DFT results

LaCuAl11 (No. 12)
functional: DFT-r2SCAN
absorptive part of the interband relative permittivity at 3 eV: 13
absorptive part of the interband relative permittivity at 5 eV: 4.2

Ti2PdPt3 (Cmmm)
functional: DFT-r2SCAN
elastic modulus c11: 307 GPa
elastic modulus c12: 170 GPa
elastic modulus c13: 189 GPa
elastic modulus c22: 322 GPa
elastic modulus c23: 171 GPa
elastic modulus c33: 328 GPa

Ca2Mg5Au3 (No. 36)
functional: DFT-r2SCAN
PDOS(E_F) of calcium 3d orbitals per eV per atom of Ca: 0.58
PDOS(E_F) of gold 5d orbitals per eV per atom of Au: 0.041

Sc2SiC (C2/c)
functional: DFT-r2SCAN
average partial charge on scandium by Bader partitioning: 1.65 e
average partial charge on silicon by Bader partitioning: -1.12 e
average partial charge on carbon by Bader partitioning: -2.19 e

La5Sn2Ge (No. 55)
functional: DFT-r2SCAN
average partial charge on lanthanum by Bader partitioning: 1.19 e
average partial charge on tin by Bader partitioning: -1.98 e
average partial charge on germanium by Bader partitioning: -2.01 e

SrCaCu2As2 (P-3m1)
functional: DFT-HSE06
calculated E_g^dir: 1.01 eV
calculated band gap in the presence of spin-orbit coupling: 0.46 eV

LaIr4Ge6 (No. 121)
functional: DFT-r2SCAN
remark: metallic, and in good metals electrons carry most of the heat
bulk/shear modulus ratio: 2.39
longitudinal speed of sound: 4.75 km s⁻¹
transverse sound velocity: 2.46 km s⁻¹
average sound velocity: 2.76 km s⁻¹
Θ_D: 312 K
theoretical minimum κ_L: 0.78 W/mK

ScIrB4 (Pbam)
functional: DFT-r2SCAN
absorptive part of the interband relative permittivity at 3 eV: 14
absorptive part of the interband relative permittivity at 5 eV: 8.9